1. Si monovacancy near the interface between Si4O5N2 and Si(001), 7.7 Å into the Si from interface 1, at a site bonded to 4 Si: hybrid DFT (HSE06) (remark: one site in one model; one charge is only metastable; a nearby site is lower; a lower state of another sort isn't counted; this method missed its lab check) Fermi energy relative to the Si VBM at which charge states +2 and +1 are equally stable -0.18 eV, CTL (+2/+1) depth below the Si CBM 1.30 eV, (+2/+1) charge transition level above the a-Si4O5N2 VBM 2.34 eV, (+2/+1) charge transition level below the CBM of amorphous Si4O5N2 3.66 eV
2. Fe on Si's site near the interface of pseudomorphic Si0.75Ge0.25 on Si(001), 2.1 Å into the Si0.75Ge0.25 from interface 1, at a site bonded to 4 Si: hybrid DFT (HSE06) (remark: one site in one model) Fermi energy relative to the Si VBM at which charge states -1 and -2 are equally stable 1.14 eV, CTL (-1/-2) depth below the Si CBM -0.01 eV
3. H_i in the interfacial region of Si2N2O on Si(001), 1.0 Å into the Si from interface 1, bonded to 1 Si at charge +1, bonded to 1 Si at charge -1: TASK (remark: one site in one model; a metastable level in HSE06; its depth differs with its charge; the same calculation in HSE06 missed its lab check) Fermi energy relative to the Si VBM at which charge states 0 and -1 are equally stable 0.61 eV
4. O vacancy with added H and OH near the interface of SiO2 on Si(001) (model 2), 0.8 Å into the Si from interface 1: TASK (remark: one site in one model; a metastable level in HSE06; a lower structure may be missing; the same calculation in HSE06 missed its lab check) Fermi energy relative to the Si VBM at which charge states +2 and +1 are equally stable 0.04 eV
5. N vacancy with added H and F near the interface of Si3N4 on Si(001), 0.1 Å into the Si from interface 1: HISS (remark: one site in one model; the same calculation in HSE06 missed its lab check) Fermi energy relative to the Si VBM at which charge states +1 and 0 are equally stable 0.83 eV
6. an O vacancy near the interface of Hf0.5Zr0.5O2/SiO2 on Si(001), 0.9 Å into the amorphous SiO2 from interface 2, the first interface of SiO2 with Hf0.5Zr0.5O2, at a site bonded to 1 Si + 1 Zr: hybrid DFT (HSE06) (remark: one site in one model; a metastable level; this method missed its lab check) Fermi energy relative to the Si VBM at which charge states +1 and 0 are equally stable 0.02 eV, CTL (+1/0) depth below the Si CBM 1.11 eV, (+1/0) charge transition level above the a-SiO2 VBM 3.56 eV, (+1/0) charge transition level below the CBM of amorphous SiO2 3.91 eV, (+1/0) charge transition level above the a-Hf0.5Zr0.5O2 VBM 3.12 eV, (+1/0) charge transition level below the CBM of amorphous Hf0.5Zr0.5O2 2.19 eV
7. P_Si near the HfO2/Si(001) interface, 0.4 Å into the Si from interface 1, the upper (001) face of Si against HfO2: hybrid DFT (HSE06) (remark: one site in one model; a metastable level; this method missed its lab check) Fermi energy relative to the Si VBM at which charge states 0 and -1 are equally stable 0.21 eV
8. O vacancy near the interface of HfO2/SiO2 on Si(001) (model 2), 0.8 Å into the amorphous SiO2 from interface 1, the upper (001) face of Si against SiO2: DFT (r2SCAN) (remark: one site in one model; one charge is only metastable; the same calculation in HSE06 missed its lab check) Fermi energy relative to the Si VBM at which charge states +2 and 0 are equally stable -1.61 eV